First-principles data

Q: What does r²SCAN give for gamma-lanthanum metaborate?
A: The net magnetic moment μ is 0.00 μB/atom.

Task: estimate the r²SCAN result for the (30-31) facet of Li₂Pt [P6/mmm].
Answer: vacuum work function 2.92 eV

Task: estimate the r2SCAN+rVV10 result for BeInF₅ [Pnma].
Answer: energy relative to competing phases 22 meV/atom

Q: What does r²SCAN give for LaUSe2 [R-3m]?
A: The theoretical density is 8.16 g cm⁻³, the energy relative to competing phases is 10 meV/atom, the cohesive energy is 5.45 eV atom⁻¹ and the D(EF) is 0.68 per eV per atom.

Q: What does r2SCAN+rVV10 give for Be₃Ga₇AlI₁₆ [P1]?
A: The E_form is -0.46 eV atom⁻¹.

Q: What does r2SCAN+rVV10 give for Mg₂GeSe₄ [I-4]?
A: The volume is 25.8 A^3/atom.

Q: What does VASP (PBEsol) give for 1200 °C-grown Si with 10^18.7/cm³ B doping and 10^19.5/cm³ Sn co-doping?
A: The log10 hole carrier concentration (cm-3) is 18.70, the log10 of the compensating charge density in e/cm³ is 13.04, the log10 dopant solubility [cm^-3] is 20.23 and the supersaturation in energy terms is -0.299 eV.

Q: What does r²SCAN give for TlBi(PO₄)₂ [I-4m2]?
A: The net magnetic moment μ is 0.00 μB/atom.

Task: estimate the r2SCAN+rVV10 result for silver bismuth telluride [R-3m].
Answer: E_form -0.18 eV atom⁻¹

Task: estimate the r²SCAN result for Fe₅AlSi₄ [P2₁2₁2₁].
Answer: max. atomic moment 1.56 Bohr magnetons, saturation magnetisation μ_0M_s 0.67 T, absolute value of the spin polarization at EF 69 % and energetic preference for ferromagnetism over the lowest-lying alternative ordering 19 meV per magnetic atom

Q: What does r2SCAN+rVV10 give for PbSn(BO₃)₂ [R-3]?
A: The E_form is -2.19 eV atom⁻¹.

Task: estimate the HSE06+D3 result for Cu₃Al₂Se₄Br [I-4m2].
Answer: volume 21.2 A^3/atom

Q: What does r2SCAN+rVV10 give for MgGeTeO₆ [P-31c]?
A: The rigidity modulus is 82 GPa and the elastic modulus (E) is 208 GPa.

Task: estimate the r2SCAN+rVV10 result for Mo₂SeCl₂ [Cmcm].
Answer: net magnetic moment μ 0.00 μB/atom

Q: What does GGA-PBE give for a surface with F–Si(O)–O–Si–NH₂ dimers at an applied strain of +2%?
A: The strain and crowding energy E_strain+crowding is 0.14 eV per dimer and the IP is 5.18 eV.

Task: estimate the DFT-LDA result for ZrTiGeSi3 [Pmma].
Answer: theoretical density 5.40 g cm⁻³ and D(EF) 0.24 per eV per atom